Calculated properties

Within optB88-vdW//rev-vdW-DF2, the elementary step RhCl(PF3)2* → RhCl(PF3)* + PF3* on Rh(211) at an B precoverage of 11.2 nm⁻² (1.78 nm² cell) (remark: the same calculation in rev-vdW-DF2 missed its lab check on clean surfaces' barriers; the surface itself rearranges) is found to have an apparent activation barrier, referenced to the gas-phase reactant of -3.93 eV.

the (CH3)2NNH2* → CH3N(CH2)NH2* + H* step on the (0001) facet of Ru precovered with 1.3 COD per nm² (1.59 nm² cell, cod: 1,5-cyclooctadiene) was studied in RPBE//rev-vdW-DF2 (remark: any barrier to entering the layer is left out), where its apparent activation barrier, referenced to the gas-phase reactant equals 0.69 eV.

the reaction Ir(C2H4)2(acac)* → Ir(C2H4)2* + acac* on Ir(111) precovered with 15.5 Zn per nm² (1.61 nm² cell, acac: acetylacetonate) was studied in RPBE//rev-vdW-DF2 (remark: the barrier may be far too high, as the path may not begin at the reactant's lowest pose; the saddle is mainly another motion than the bond's breaking), where its apparent activation barrier, referenced to the gas-phase reactant equals 2.24 eV.

the reaction Mo(C6H6)2* → Mo(cyclo[CCHCHCHCHCH])(C6H6)* + H* on Mo(321) precovered with 10.8 H per nm² (supercell area of 1.67 nm²) was studied in r2SCAN+rVV10//rev-vdW-DF2 (remark: the same calculation in rev-vdW-DF2 missed its lab check on clean surfaces' barriers), where its apparent activation barrier, referenced to the gas-phase reactant equals -3.14 eV.